Calculated properties

At the harmonic transition-state theory on rev-vdW-DF2 level, the reaction AlH2(Cp)* → AlH2* + (Cp)* on Al-terminated Al3Ti(110) (remark: this method missed its lab check on barriers; the saddle is mainly another motion than the bond's breaking) shows a log10 of the forward rate constant in s⁻¹ (200 °C) of 5.0, a log10 of the forward rate constant in s⁻¹ (300 °C) of 6.4, a log10 of the forward rate constant in s⁻¹ (400 °C) of 7.5, a log10 of the backward rate constant in s⁻¹ (300 °C, per site at unit coverages) of 9.7 and a log10 of the reaction probability per collision from the gas (300 °C) of 0.0.
According to rev-vdW-DF2//r²SCAN+rVV10, the reaction N-H* + MoCl5 → N-MoCl4* + HCl on NH-terminated TiN(111) (a full NH monolayer on the sites of the next N layer) (0.93 nm² supercell) (remark: r2SCAN+rVV10 missed its lab check on barriers; a lower path may exist; crowded by its periodic images; the adsorbed molecule is an ion) has an activation barrier (from the adsorbed state) of 1.56 eV.
According to PBEsol + Boltzmann transport with a constant mean free path, LaPdSb (P6_3/mmc, #194) (r²SCAN geometry) (remark: the same calculation in r2SCAN missed its lab check; without dispersion, so weakly bound layers or chains may lie too far apart; so anisotropic that a polycrystal's value can lie far from the mean) has an ordinary weak-field Hall coefficient at 295 K (negative if electron-like) (field along a) of -8.14 ×10⁻¹⁰ m³/C, an ordinary weak-field Hall coefficient at 295 K (negative if electron-like) (field along c) of 7.35 ×10⁻¹⁰ m³/C and an ordinary weak-field Hall coefficient at 295 K (negative if electron-like) (averaged over directions) of -2.98 ×10⁻¹⁰ m³/C.
According to RPBE ΔSCF on r²SCAN+rVV10 geometries, a Si atom (bonded to N and 3 C; one of 2 alike) of intact adsorbed SiMe3(NHSiMe3) on bare Mo(110) (coverage 0.89 per nm²) (remark: not checked against measurements; the hole is probably overscreened in this small cell) has a core-level Si 2p3/2 binding-energy shift (relative to Si bonded to N and 3 C in gaseous SiMe3(NHSiMe3), after adding the adsorbate-free surface's work function) of -0.15 eV.